* KNaPtO<sub>2</sub> (space group P2<sub>1</sub>/m, no. 11): r²SCAN enthalpy of formation -1.21 eV/atom
* HfTa<sub>2</sub>Sb (space group P4<sub>2</sub>/mmc, no. 131): r2SCAN+rVV10 enthalpy of formation -0.18 eV/atom